Simulation summary

WSSe [R3m], nanosheet, 3 layers / MACE-MPA-0+D3(BJ) (machine-learned potential) / energy of cleavage: 0.54 J m⁻²
hafnium diselenide (HfSe2), neutral selenium-site vacancy in a sheet, 36-atom cell, Hf-rich / DFT (LDA) (remark: doubtful: it includes the strain energy of another functional's geometry) / defect formation enthalpy ΔH_f: 1.27 eV
TiZrO4 [P2_1/c] / SevenNet-0 (machine-learned potential) / mean atomic volume: 12.0 Å3/atom
AlPb (100) surface [C2/m], 10.6 Å film / BLYP / vacuum work function: 3.30 eV
Mo3WSe2Te6 [Pmm2] / GLLB-SC / reciprocal of the direction-averaged inverse hole effective mass: 0.704 m₀
double perovskite cesium silver indium bromide [Fm-3m] / MACE-MPA-0 (machine-learned potential) (remark: doubtful: the cell is unstable against strain in DFT) / compression modulus: 21 GPa
AsP, (11-20) slab, about 9 Å thick, with Si for the outermost As / DFT-PBE / average DOS within approximately ±0.2 eV of the Fermi level: 0.524 states/eV per atom
AuGaSeTe [R3m], (11-20) surface, 8.6 Å film / rVV10 / ionization potential (IP): 5.19 eV